{"formula": "amorphous In-Ga-Zn oxide (In:Ga:Zn = 1:1:4)", "case": "O atom (bonded to 1 In, 1 Ga and 1 Zn; 3.09 Å from the defect) at interstitial H (charge -1; as H on metal; nearest metals Zn at 1.7 Å, In at 2.0 Å, Zn at 2.4 Å, Zn at 3.1 Å and Ga at 3.3 Å)", "xc": "r2SCAN", "remark": "such values missed their lab check; a learned potential made the glass; usually not the lowest form at this charge", "C_Q (e²qQ/h) of ¹⁷O [MHz]": 5.10, "asymmetry ηQ of the quadrupole coupling tensor": 0.31}
{"formula": "a-InGaZnO (In:Ga:Zn = 2:2:1)", "case": "O atom (bonded to 1 In, 2 Ga and 1 Zn; to 1 In and 2 Ga without the defect; 3.71 Å from the defect) at interstitial H (charge -1; as a hydroxyl; nearest metals In at 2.5 Å, In at 2.7 Å, Ga at 2.8 Å, In at 2.8 Å and In at 2.9 Å)", "xc": "HSE06 on r2SCAN geometries", "remark": "such values missed their lab check; a learned potential made the glass; metals trap two of the electrons, and in HSE06 such forms are almost never as stable as charge +1", "C_Q (e²qQ/h) of ¹⁷O [MHz]": -2.63}
{"formula": "amorphous ternary oxide containing indium and gallium in a mole ratio of 1 to 1", "case": "O atom (bonded to 2 In and 1 Ga; 3.51 Å from the defect) at an O vacancy (charge +2; the missing O was bonded to 2 In and 1 Ga; nearest metals In at 2.2 Å, In at 2.4 Å, Ga at 2.8 Å, Ga at 3.1 Å and Ga at 3.4 Å)", "xc": "LAK on r2SCAN geometries", "remark": "such values missed their lab check; a learned potential made the glass; includes a lasting rearrangement of the glass", "C_Q (e²qQ/h) of ¹⁷O [MHz]": 5.35}
{"formula": "a-InGaZnO₄ obtained at a quenching rate of 270 K ps⁻¹", "case": "O atom (bonded to 1 In and 2 Ga at 1.92 to 2.17 Å), defect-free, quenched sample 8", "xc": "r2SCAN", "remark": "such values missed their lab check; a learned potential made the glass", "C_Q (e²qQ/h) of ¹⁷O [MHz]": 3.01, "asymmetry ηQ of the quadrupole coupling tensor": 0.62}
{"formula": "a-InGaZnO (In:Ga:Zn = 3:1:2)", "case": "O atom (bonded to 3 In and 1 Zn at 2.01 to 2.34 Å), defect-free, quenched sample 7", "xc": "HSE06 on r2SCAN geometries", "remark": "such values missed their lab check; a learned potential made the glass", "C_Q (e²qQ/h) of ¹⁷O [MHz]": 4.51}
{"formula": "amorphous ternary oxide containing gallium and zinc in a mole ratio of 1 to 5", "case": "O atom (bonded to 1 Ga and 2 Zn at 1.81 to 1.96 Å), defect-free, quenched sample 2", "xc": "r2SCAN", "remark": "such values missed their lab check; a learned potential made the glass", "C_Q (e²qQ/h) of ¹⁷O [MHz]": 4.92, "asymmetry ηQ of the quadrupole coupling tensor": 0.61}
{"formula": "amorphous In-Ga-Zn oxide (In:Ga:Zn = 1:3:6)", "case": "O atom (bonded to 1 Ga and 2 Zn at 1.81 to 2.01 Å), defect-free, quenched sample 4", "xc": "r2SCAN", "remark": "such values missed their lab check; a learned potential made the glass; the sign means little, as η is near 1", "C_Q (e²qQ/h) of ¹⁷O [MHz]": -4.88, "asymmetry ηQ of the quadrupole coupling tensor": 0.92}
{"formula": "amorphous ternary oxide containing indium and zinc in a mole ratio of 1 to 2", "case": "O atom (bonded to 3 In; to 3 In and 1 Zn without the defect; 3.87 Å from the defect) at an O vacancy (charge +2; the missing O was bonded to 4 In; nearest metals In at 2.1 Å, In at 2.2 Å, In at 2.4 Å, In at 2.8 Å and Zn at 3.0 Å)", "xc": "LAK on r2SCAN geometries", "remark": "such values missed their lab check; a learned potential made the glass; includes a lasting rearrangement of the glass", "C_Q (e²qQ/h) of ¹⁷O [MHz]": 3.13}
{"formula": "amorphous In₂O₃", "case": "O atom (bonded to 4 In at 2.11 to 2.36 Å), defect-free, quenched sample 1", "xc": "HSE06 on r2SCAN geometries", "remark": "such values missed their lab check; a learned potential made the glass", "C_Q (e²qQ/h) of ¹⁷O [MHz]": 3.39}
{"formula": "a-InGaZnO (In:Ga:Zn = 1:4:1)", "case": "O atom (bonded to 3 Ga; 3.14 Å from the defect) at an O vacancy (charge +2; the missing O was bonded to 1 In and 2 Ga; nearest metals Ga at 1.7 Å, Ga at 2.1 Å, In at 2.8 Å, Zn at 3.0 Å and Ga at 3.4 Å)", "xc": "HSE06 on r2SCAN geometries", "remark": "such values missed their lab check; a learned potential made the glass", "C_Q (e²qQ/h) of ¹⁷O [MHz]": 4.00}
{"formula": "a-InGaZnO (In:Ga:Zn = 2:1:1)", "case": "O atom (bonded to 2 In and 1 Ga; 2.61 Å from the defect) at an O vacancy holding two H (charge 0; as two H on metals; the missing O was bonded to 2 Ga and 1 Zn; nearest metals Ga at 1.9 Å, Zn at 1.9 Å, Ga at 2.2 Å, Ga at 2.8 Å and In at 3.6 Å)", "xc": "HSE06 on r2SCAN geometries", "remark": "such values missed their lab check; a learned potential made the glass; includes a lasting rearrangement of the glass", "C_Q (e²qQ/h) of ¹⁷O [MHz]": 5.64}
{"formula": "amorphous ternary oxide containing indium and zinc in a mole ratio of 1 to 3", "case": "O atom (bonded to 1 In and 3 Zn at 1.92 to 2.20 Å) (the higher in coupling of 2 such), defect-free, quenched sample 3", "xc": "r2SCAN", "remark": "such values missed their lab check; a learned potential made the glass", "C_Q (e²qQ/h) of ¹⁷O [MHz]": 2.65, "asymmetry ηQ of the quadrupole coupling tensor": 0.61}